Calculated properties

## ordered Ga₀.₅Al₀.₅N (R3̄m, rhombohedral), [112̄0] axis strained uniaxially by +2.4%
PBEsol results
remark: doubtful: two programs disagree under PBEsol
phonon thermal conductivity κph in the plane normal to c at 300 K: 14.10 W/m-K

## TiNbVW (F4̄3m, cubic)
r²SCAN+D3(BJ) results
theoretical energy gap: 0.00 eV